Crystal; Space group; Case; Functional; Remark; Result
rutile SnO2; P42/mnm; Al on Sn's site next to Nb on Sn's site, in its lowest form at each charge; HSE06; "the supercell may bias an open shell's anisotropy; not checked against measurements"; "minimum principal component of the elastic dipole tensor, charge state +1, Fermi level at the valence band maximum (positive for expansion) -17.0 eV; middle principal elastic dipole moment at charge +1, Fermi level at VBM (sign convention: positive expands the crystal) -16.7 eV; most positive principal value of the elastic dipole tensor for charge state +1, Fermi level pinned at the VBM (positive for an expansive defect) -3.3 eV"
monoclinic HfO₂; P2₁/c, #14; S_{O}–V_{O} pair, energetically preferred configuration in each charge state; HSE06; "the supercell may bias an open shell's anisotropy; not checked against measurements"; "minimum principal component of the elastic dipole tensor, charge state +1, Fermi level at the valence band maximum (positive for expansion) -2.3 eV; middle principal elastic dipole moment at charge +1, Fermi level at VBM (sign convention: positive expands the crystal) 7.7 eV; most positive principal value of the elastic dipole tensor for charge state +1, Fermi level pinned at the VBM (positive for an expansive defect) 13.0 eV"
α-quartz GeO₂; -; point defect Auᵢ, most stable configuration on the diffusion path; r²SCAN; "a rival form or path lies close; not checked against measurements"; "minimum principal component of the elastic dipole tensor, charge state +1, Fermi level at the valence band maximum (positive for expansion) 3.5 eV; middle principal elastic dipole moment at charge +1, Fermi level at VBM (sign convention: positive expands the crystal) 4.6 eV; most positive principal value of the elastic dipole tensor for charge state +1, Fermi level pinned at the VBM (positive for an expansive defect) 7.6 eV"
cubic diamond (C); -; As_{C}–Cᵢ pair, energetically preferred configuration in each charge state; DD-r²SCAN; -; "P_min (q = 0), lowest principal value of the elastic dipole tensor Pij (P > 0 for expansion) 36.4 eV; intermediate principal elastic dipole component, charge 0 (sign convention: positive = expansive) 49.0 eV; P1 in the 0 charge state (elastic dipole principal values ordered P1 ≥ P2 ≥ P3, positive for dilatation of the crystal) 97.9 eV"
α-quartz SiO₂; P3₂21, #154; Al_{Si}–B_{Si} pair, energetically preferred configuration in each charge state; r²SCAN; "the supercell may bias an open shell's anisotropy; not checked against measurements"; "minimum principal component of the elastic dipole tensor, charge state -1, Fermi level at the valence band maximum (positive for expansion) -4.5 eV; middle principal elastic dipole moment at charge -1, Fermi level at VBM (sign convention: positive expands the crystal) -0.9 eV; most positive principal value of the elastic dipole tensor for charge state -1, Fermi level pinned at the VBM (positive for an expansive defect) 3.5 eV"
beta-Ga2O3; C2/m; In on Ga's site next to interstitial O, in its lowest form at each charge; r²SCAN; "the pair may not be bound; not checked against measurements"; "P_min (q = 0), lowest principal value of the elastic dipole tensor Pij (P > 0 for expansion) 14.1 eV; intermediate principal elastic dipole component, charge 0 (sign convention: positive = expansive) 19.8 eV; P1 in the 0 charge state (elastic dipole principal values ordered P1 ≥ P2 ≥ P3, positive for dilatation of the crystal) 20.8 eV"
cubic InP; F-43m, #216; Be_{In}–Mg_{In} pair, energetically preferred configuration in each charge state; r²SCAN; -; "P_min (q = 0), lowest principal value of the elastic dipole tensor Pij (P > 0 for expansion) -8.9 eV; intermediate principal elastic dipole component, charge 0 (sign convention: positive = expansive) -4.4 eV; P1 in the 0 charge state (elastic dipole principal values ordered P1 ≥ P2 ≥ P3, positive for dilatation of the crystal) -1.6 eV"
beta-SiC; -; point defect Pt_{Si}, energetically preferred configuration in each charge state; HSE06; "the spin is unsure; not checked against measurements"; "P_min (q = 0), lowest principal value of the elastic dipole tensor Pij (P > 0 for expansion) 4.9 eV; intermediate principal elastic dipole component, charge 0 (sign convention: positive = expansive) 11.7 eV; P1 in the 0 charge state (elastic dipole principal values ordered P1 ≥ P2 ≥ P3, positive for dilatation of the crystal) 11.7 eV"